Formula, Space group, Functional, Elastic constant C44 [GPa], Poisson's ratio νH in the Hill approximation, Polycrystalline longitudinal sound velocity [km/s], Shear sound speed (polycrystalline) [km/s], ΘD (elastic) [K]
AlMo3Zr3Ta, No. 146, PET-OMAD-S (machine-learned potential), 69.90, 0.319, 5.068, 2.612, 333.3